Calculated properties

tantalum-doped TiO₂ in the anatase (I41/amd) structure (Ta on 3.12% of Ti sites, 9.1×10²⁰ Ta atoms per cm³), periodic array of neutral dopants, at the undoped r2SCAN lattice, no spin-orbit coupling by r2SCAN (remark: the same calculation in HSE06 missed its lab check) => theoretical change in Eg on adding as many electrons to the undoped host in jellium 0.042 eV, electron optical mass in the jellium-doped pure host at equal carrier density 0.880 mₑ, bare plasma energy of the jellium-doped host at the same electron density 1.20 eV
GaAlAs2 (P-4m2) with Te on 3.12% of the As sites (6.8×10²⁰ cm⁻³), ordered alloy, periodic array of neutral dopants, at the undoped r2SCAN lattice, no spin-orbit coupling by HSE06 on r2SCAN geometries (remark: this method missed its lab check) => theoretical change in Eg on adding as many electrons to the undoped host in jellium -0.018 eV
Al-site-doped AlP (F-43m) with 3.8×10²⁰ Sn atoms per cm³ (1.56% of that sublattice), periodic array of neutral dopants, at the undoped r2SCAN lattice, no spin-orbit coupling by TASK on r2SCAN geometries (remark: the same calculation in HSE06 missed its lab check) => theoretical change in Eg on adding as many electrons to the undoped host in jellium -0.026 eV, electron optical mass in the jellium-doped pure host at equal carrier density 0.371 mₑ, bare plasma energy of the jellium-doped host at the same electron density 1.19 eV
BAs:Ge (F-43m, [Ge] = 2.3×10²¹ cm⁻³, 6.25% of the B sublattice), periodic array of neutral dopants, at the undoped r2SCAN lattice, no spin-orbit coupling by HSE06 on r2SCAN geometries (remark: this method missed its lab check) => theoretical change in Eg on adding as many electrons to the undoped host in jellium -0.066 eV, electron optical mass in the jellium-doped pure host at equal carrier density 0.386 mₑ, bare plasma energy of the jellium-doped host at the same electron density 2.86 eV